Simulation summary

Formula; Symmetry; Theory; Mean atomic volume [Å³ per atom]
SmMoO3; Pnma; r2SCAN+U; 12.8